Computed values

[HSE] La2Rh [R-3m] (remark: doubtful: it includes the strain energy of another functional's geometry): formation energy = -0.69 eV per atom
[GFN1-xTB (tight binding)] ZrSe3 [P21/m], +1.5% biaxial strain in the (001) plane: energy relative to the unstrained cell = 3.448 meV/atom, mean in-plane stress, positive in tension = 1.701 GPa
[PET-OMat-S (machine-learned potential)] PtIr2Cu [P4/mmm]: shear modulus (Hill average) = 107.5 GPa, Young's modulus (Hill average) = 281.2 GPa, elastic constant C11 = 402.3 GPa, elastic constant C12 = 171.6 GPa, elastic constant C13 = 198.1 GPa, elastic constant C33 = 279.7 GPa
[MACE-MPA-0 (machine-learned potential)] TaRhIrAl [Pmmm]: formation energy = -0.65 eV per atom